Computed values

compound, space group, functional, lowest optical phonon at Γ (negative if imaginary) by r2SCAN [cm⁻¹], highest phonon at Γ without the LO shift by r2SCAN [cm⁻¹], lowest phonon among the waves that double the cell (negative if imaginary) by r2SCAN [cm⁻¹], "most imaginary phonon (negative, or 0 if there is none) by r2SCAN [cm⁻¹]", top of the phonon spectrum by r2SCAN [cm⁻¹], mean phonon frequency by r2SCAN [cm⁻¹]
CaRu2Ge2, I4/mmm, "r2SCAN, harmonic", 130, 284, 66, 0, 285, 184